Crystal; Space group; System; Functional; Remark; Result
gaseous WO2(OMe); -; name: methoxodioxotungsten; binary-encounter-Bethe (BEB) theory on Hartree-Fock orbitals with an ωB97M-V threshold; "not checked against measurements; Hartree-Fock's electronic state may differ from DFT's"; "peak electron-impact total ionization cross section (TICS) 10.4 Å²; position of the maximum in the electron ionisation cross-section 92 eV"
aniline adsorbed on amorphous Si3N4 with 4.3 NH2 and 4.3 NH per nm²; -; coverage 0.86 per nm², intact; HSE06-D3//r²SCAN+rVV10; "not checked against measurements; one small patch, and a learned potential made the glass; the surface is metastable, as it has a lower form"; Ead (negative values indicate attraction to the surface) -0.97 eV
diamond-structure Si (Fd-3m) in which N replaces 1.56% of the atoms (N_N = 7.7×10²⁰ cm⁻³); -; periodic array of neutral dopants, at the undoped r2SCAN lattice, site symmetry 3m, no spin-orbit coupling; TASK on r²SCAN geometries; "not checked against measurements; another form is close in energy, and other methods may prefer it"; "ΔE on doping, lowest split VBM level (majority spin) -0.081 eV; spectral weight w of the lowest-lying sublevel of the majority-spin valence-band edge 61 %; shift of the second-lowest majority-spin VBM-derived level upon doping 0.093 eV; majority-spin spectral weight of the second-lowest level of the split valence band edge 28 %"
ring-opening step cyclo[C(CC)CCCCHCH]* -> CCHCHC(CC)CC* on the Ru(10-11) surface; -; -; rev-vdW-DF2; this method missed its lab check; activation energy from the adsorbed reactant 0.78 eV
alpha-quartz silicon dioxide; -; point defect P_O, charge +1, spin 1, about C1 symmetry; hybrid DFT (HSE06); the ground state is unsure; "total oxygen spin population 0.34 electrons; total phosphorus spin population 1.55 electrons; total silicon spin population 0.11 electrons"
Hf₀.₅Zr₀.₅O₂, tetragonal, S.G. P42/nmc, 6.25% of cation sites occupied by Ge; -; clamped to the polar phase's (001) plane at -1% biaxial strain, in its own lowest orientation, one quasi-random Hf15Zr15Ge2O64 cell; DFT (LDA); not checked against measurements; mean high-frequency relative permittivity 5.32
niobium mononitride; P-6m2; point defect Alᵢ; DFT (r2SCAN); -; "q_Bader(Al) 1.66 e; Al magnetic moment 0.0 μ_B; defect relaxation volume 15.4 Å3; shortest aluminum-nitrogen distance 1.80 Å"
hydroxylated α-Al2O3(0001), with 15.3 bridging OH per nm²; -; "C atom (in C13H17HfO; bonded to H, 2 C and Hf; C-C 1.45 to 1.46 Å, C-Hf 2.49 Å) of the adsorbed product of the step O-H* + Hf(MeCp)2Me(OMe) → O-Hf(MeCp)2(OMe)* + CH4, coverage 0.73 per nm²"; r²SCAN+rVV10; the product may have lower forms; "bond distance R(C–H) 1.09 Å; height above the topmost non-hydrogen atom of the adsorbate-free surface 2.7 Å"